ωB97X-D3(BJ) predicts that gaseous Li(dmae) (name: (2-dimethylaminoethoxo)lithium) has a Li-O distance of 1.697 Å, a Li-N distance of 2.030 Å and a N-Li-O angle of 97 degrees.

PBE0-D3(BJ) predicts that gaseous Li(OAc) has a Li-O distance (centre to ligand) of 1.838 Å, an intrinsic atomic orbital charge on the central Li of 0.88 e and a Bader charge on the central Li of 0.92 e.